Computed values

Q: What does r2SCAN+rVV10 on rescaled rev-vdW-DF2 geometries give for near-surface diffusion of atomic P into the Mo(110) slab (P coverage 1.8 atoms/nm², from the most stable surface site to the most stable subsurface site up to 2.15 Å deep) (remark: not checked against measurements; the saddle leads to a state with a displaced host atom)?
A: The E<sub>a</sub> (overall, without ZPE) is 6.81 eV.

Q: What does r2SCAN with a full core hole give for an O atom (neighbours Ga at 1.84 Å (which has 4 O), Zn at 1.89 Å (4 O), Zn at 1.94 Å (4 O)) in amorphous Ga-Zn-O with Ga:Zn = 1:2 (pristine structure from quench run 5, 1 eV line broadening, absolute energy scale set by the measured peak of ZnO) (remark: not checked against measurements; a learned potential made the glass)?
A: The O K-edge XAS peak cross-section (1st of 3 peaks) is 1.05 Mb, the σ<sub>abs</sub> at O K-edge peak 2 of 3 is 1.09 Mb and the O K-edge XANES intensity at the top of peak 3 of 3 (as a cross section) is 0.43 Mb.

Task: estimate the r2SCAN+rVV10 result for the reaction W(CO)6 → W(CO)5* + CO (neutral ligand's displacement) on hydroxyl-terminated α-Al<sub>2</sub>O<sub>3</sub>(0001), 15.3 bridging OH per nm² (1.37 nm² supercell) (remark: not checked against measurements; a lower path may exist).
Answer: surface reaction barrier from the adsorbed reactant, E<sub>act</sub> 1.64 eV, E<sub>TS</sub> relative to separated reactants 1.19 eV, reverse activation energy from the adsorbed products 0.80 eV and effective energy barrier including the desorption step (largest climb from any state to any later state) 1.64 eV

Task: estimate the r2SCAN + T-matrix and Boltzmann transport result for the Ga<sub>Zn</sub> defect in zinc blende ZnSe (space group F-43m) (1×10²⁰ cm⁻³ of defects in the +1 charge state, neglecting phonon-carrier scattering) (remark: this method missed its lab check on dopants that give free carriers; the defect's scattering is probably a little low).
Answer: loss of lattice thermal conductivity (LTC) at 300 K 6.3 % and extra thermal resistivity at T = 300 K 3.7 m K/kW

Q: What does binary-encounter-Bethe (BEB) theory on G0W0 levels//ωB97X-D3(BJ) give for gaseous Nb(SiH3)F4 (name: tetrafluoro(silyl)niobium) (remark: not checked against measurements)?
A: The total ionisation cross section σ<sub>ion</sub> for 100 eV electrons is 12.9 Å², the total ionisation cross section σ<sub>ion</sub> for 200 eV electrons is 11.1 Å², the total ionisation cross section σ<sub>ion</sub> for 500 eV electrons is 7.00 Å² and the total ionisation cross section σ<sub>ion</sub> for 1000 eV electrons is 4.38 Å².

Q: What does DD-PBE0 give for diffusion of the B interstitial or interstitialcy along the Σ5 (310)[001] symmetric tilt grain boundary in diamond-cubic Si (charge state 0) (remark: not checked against measurements)?
A: The barrier height for diffusive migration along [001] is 0.80 eV and the barrier height for diffusive migration along [1-30] is 0.95 eV.

Q: What does RPBE on rescaled r2SCAN geometries give for a freestanding 0.47-nm-diameter nanowire oriented along the [0001] direction of hexagonal TaSi<sub>2</sub> (space group P6<sub>2</sub>22) (8 atoms per unit cell, composition Ta<sub>3</sub>Si<sub>5</sub>) (remark: not checked against measurements)?
A: The formation energy per atom relative to the bulk compound at 0 K (chemical potential of excess atoms taken from tantalum metal) is 1.549 eV atom⁻¹ and the excess energy normalised by nominal surface area (T = 0 K, extra atoms referred to tantalum metal) is 2.00 J/m^2.

Q: What does r2SCAN with HSE06 band edges give for the Nb<sub>Al</sub> defect in monoclinic ordered Ga<sub>0.125</sub>Al<sub>0.875</sub>N (space group Cm) (at the 4b lattice site of an ordered alloy, with 4 nitrogen neighbours averaging 1.89 Å from the site, grown to favour this defect most, with niobium at a chemical potential of -1.36 eV and aluminum at -1.97 eV, taking the pure elements as zero) (remark: the defect may not keep this charge in a larger cell; an unsure finite-size correction; not checked against measurements)?
A: The charge-state -3 formation energy (E<sub>F</sub> at the VB maximum) is 20.05 eV.

Task: estimate the r2SCAN meta-GGA result for InAs (F-43m) at a substitutional Pb doping level of 5.6×10²⁰ cm⁻³ (In-site dopant fraction x = 3.12%) (periodic supercell, dopant charge state q = 0, undoped r2SCAN+rVV10 cell parameters, site point group -43m) (remark: not checked against measurements).
Answer: mean NN distance d<sub>NN</sub> of Pb 2.767 angstrom, off-site displacement of the lead atom 0.00 angstrom and average nearest-neighbor distance of the replaced atom in the undoped crystal 2.634 angstrom

Task: estimate the HSE06 hybrid DFT result for the Sr<sub>Al</sub> defect in cubic AlP (remark: not checked against measurements).
Answer: (1−/0) charge transition level above the VBM 0.97 eV and (1−/0) charge transition level below the CBM 1.32 eV

Task: estimate the r2SCAN+rVV10 on rescaled r2SCAN geometries result for I trapped at a vacancy in W (space group Pm-3n) (the lowest of the inequivalent W sites, I next to 14 W, including the vacancy's formation, I taken from HI with release of H2) (remark: not checked against measurements).
Answer: dissolution energy neglecting zero-point vibrations 4.97 eV and energy of solution corrected for zero-point vibrations using r2SCAN frequencies 4.98 eV

Task: estimate the DD-r2SCAN result for the V<sub>Ga</sub> defect in zinc blende GaSb (M<sub>tot</sub> = 2 μ_B at q = -1, M<sub>tot</sub> = 1 μ_B at q = -2) (remark: the spin is unsure; depends on the cell's size; from an extrapolated curve; such barriers missed their lab check, and real ones can be far lower).
Answer: classical electron-capture energy barrier from the crossing of the configuration-coordinate curves, initial charge -1 0.34 eV and height of the crossing point above the initial-state minimum in the configuration coordinate diagram, hole capture at q = -2 0.49 eV

Q: What does r2SCAN meta-GGA give for an O atom (bonded to 2 In and 2 Ga; 3.96 Å from the defect) at an O vacancy holding one H (charge +1; as H on metal; the missing O was bonded to 2 In and 1 Ga; nearest metals In at 1.9 Å, In at 2.1 Å, Ga at 2.7 Å, Ga at 3.1 Å and Ga at 3.4 Å) in amorphous In-Ga-Zn oxide (In:Ga:Zn = 3:2:1) (remark: such values missed their lab check; a learned potential made the glass)?
A: The oxygen-17 quadrupolar coupling C_Q is -2.19 MHz and the EFG asymmetry parameter η is 0.66.

Task: estimate the r2SCAN-D4//ωB97X-D3(BJ) result for gaseous TaOBr (name: bromooxotantalum) (remark: not checked against measurements; a ground state's spin is unsure; lacks much of the ion's spin-orbit lowering).
Answer: electron affinity (adiabatic) 1.77 eV

Task: estimate the HSE06 hybrid DFT result for the (Li<sub>i</sub>–Mg<sub>Si</sub>) defect complex in α-quartz SiO<sub>2</sub> (charge +1, spin 1, about C2 symmetry, nucleus: O with 2 Si at 1.59 to 1.64 Å, 2.52 Å from the atom with the most spin, mean of 2 alike) (remark: the ground state is unsure).
Answer: ¹⁷O principal hyperfine coupling constant (smallest in magnitude) 4.01 MHz, oxygen-17 hyperfine interaction tensor eigenvalue with the middle absolute value 4.11 MHz, ¹⁷O HFC principal value A<sub>ii</sub> (greatest in magnitude) -10.9 MHz and core-polarization contribution to the ¹⁷O isotropic hyperfine coupling constant 4.01 MHz

Q: What does r2SCAN with HSE06 band edges + a polaron self-interaction correction give for Sr on Dy's site in Dy2O3 (space group Ia-3) (on the 8a site with 6 O neighbours at a mean 2.28 Å) (remark: a charge may not be stable; this method missed its lab check on levels)?
A: The zero-phonon energy for electron capture at a centre of charge 0 is 4.47 eV, the reorganization energy for electron capture by the q = 0 defect is 1.00 eV, the average phonon energy for electron capture in charge state 0 is 46 meV, the lower-bound estimate of the Huang–Rhys parameter S for electron trapping in charge state 0 is 21.8, the classical barrier for electron capture by multiphonon emission at a center of charge 0 is 3.03 eV and the luminescence band width at 300 K for capture of an electron by the defect with charge 0 is 0.60 eV.